First-principles data

1. rearranged form of bare monoclinic HfO2(001), recoil ejection of Hf from the surface, kick 50° from the outward normal at a random open azimuth to the Hf atom, which has 5 Hf-O bonds to the surface and lies 0.92 Å below the highest atom, 1.06 nm² cell at 0 K, one trajectory after a recoil of 41.04 eV, the departing fragment being the kicked atoms with any ligands that hung on them, less any that have broken away: r2SCAN molecular dynamics (remark: may be off, as the trajectory didn't conserve energy well) restoring force on the departing fragment at 113.46 fs 2.55 eV/Å, restoring force on the departing fragment at 140.83 fs 2.86 eV/Å, restoring force on the departing fragment at 188.01 fs -3.59 eV/Å, restoring force on the departing fragment at 240.77 fs 4.36 eV/Å